DFT results

AsSc$_4$Se$_4$ in C2/m
functional: DFT-PBEsol
heat of formation: -1.70 eV/atom

Ga$_3$InSe$_2$Te$_2$ in Cm, under uniaxial strain of -2% in the [010] direction
functional: r²SCAN+D3(BJ)
E$_{strain}$: 2.845 meV atom⁻¹
uniaxial normal stress (compression negative): -1.542 GPa

Hg$_2$P$_2$Yb in P$\bar{3}$m1
functional: DFT-HSE06
Hill shear modulus: 28.91 GPa
modulus of elasticity (Hill average): 74.46 GPa
elastic stiffness constant C$_{11}$: 129.2 GPa
elastic stiffness constant C$_{12}$: 43.37 GPa
elastic stiffness constant C$_{13}$: 29.91 GPa
elastic stiffness constant C$_{33}$: 80.22 GPa

AlKTe$_2$ in I4/mcm
functional: DFT-PBEsol
bulk modulus B: 21 GPa

Ti4SnC2Se in P-6m2, at 5 GPa
functional: rev-vdW-DF2
calculated band gap: 0.00 eV

AlGe$_3$Ni$_4$Y$_2$ in P$\bar{4}$m2, under uniaxial strain of -1.5% in the [100] direction
functional: DFT-PBEsol
N(E) within ~0.2 eV of E$_F$: 0.615 states/eV per atom
E$_{strain}$: 1.504 meV atom⁻¹
uniaxial normal stress (compression negative): -2.190 GPa

AgAl$_4$ in R$\bar{3}$m, under uniaxial strain of -3.6% in the [1$\bar{1}$00] direction
functional: HISS
V/N: 16.1 Å3/atom

CaLa$_2$O$_6$Zr in R$\bar{3}$
functional: DD-r²SCANH
calculated band gap: 6.81 eV

Bi$_4$HfPt$_4$Zr$_2$ in Aem2
functional: MACE-MPA-0+D3(BJ) (machine-learned potential)
heat of formation: -0.58 eV/atom

Ag$_2$PtY$_3$ in P4/mmm
functional: MACE-MPA-0 (machine-learned potential)
remark: without LO-TO splitting
maximum zone-center phonon frequency (no LO-TO splitting): 146 1/cm

Zn2Ni12CuAg in Cmmm
functional: SevenNet-0 (machine-learned potential)
bulk modulus B: 179 GPa

CuPt$_{12}$Re$_3$ in P4/mmm, sheared by +1.5% between the [001] and [100] axes
functional: PBEsol+SOC
N(E) within ~0.4 eV of E$_F$: 1.096 states/eV per atom

CrO$_4$Rb$_3$ in I$\bar{4}$2m, same cell size and shape as K$_3$CrO$_4$
functional: LDA+U
maximum local spin moment: 1.016 Bohr magnetons

L12 Pd$_3$V, ferromagnetic alignment
functional: WC
N(E) within ~0.4 eV of E$_F$: 1.000 states/eV per atom
spin polarization P close to the Fermi level: 75.56 %
maximum local spin moment: 1.300 Bohr magnetons

NiTa$_7$ in I4/mmm, pressure: 1.5 GPa
functional: DFT-PBEsol
V/N: 16.7 Å3/atom

Hf$_2$O$_6$W in C2
functional: DFT-HSE06
remark: doubtful: it includes the strain energy of another functional's geometry
heat of formation: -2.63 eV/atom

BeCd6S7 in R3m
functional: DFT-PBEsol
m$_h$* (harmonic average over directions): 0.404 m0

GeIn$_6$Sr$_2$ in P$\bar{3}$m1
functional: DFT (LDA)
V/N: 25.6 Å3/atom

LaSH in P-6m2
functional: PET-OMAD-S (machine-learned potential)
Hill shear modulus: 27.72 GPa
modulus of elasticity (Hill average): 72.65 GPa
elastic stiffness constant C$_{11}$: 114.5 GPa
elastic stiffness constant C$_{12}$: 58.88 GPa
elastic stiffness constant C$_{13}$: 29.00 GPa
elastic stiffness constant C$_{33}$: 115.1 GPa

CO$_2$-III in Cmce, pressure: 6 GPa
functional: r²SCAN+rVV10
calculated smallest direct gap: 7.744 eV

Pb$_6$STe$_5$ in C2/m, (010) plane strained biaxially by -2%
functional: DFT-PBEsol
V/N: 31.0 Å3/atom

In$_3$N$_2$Sb in P31m, under uniaxial strain of +1% in the [0001] direction
functional: PET-OMAD-S (machine-learned potential)
E$_{strain}$: 0.935 meV atom⁻¹
uniaxial normal stress (compression negative): 1.416 GPa

Ba$_2$PdTe in R$\bar{3}$m
functional: DFT (LDA)
lowest zone-center optical phonon frequency (negative if imaginary): 67.03 1/cm

Cd$_2$HgS$_2$Te in Cm, pressure: 1 GPa
functional: DFT-HSE06
maximum first-shell bond length around mercury: 2.791 Å
(V − V$_0$)/V$_0$: -1.846 %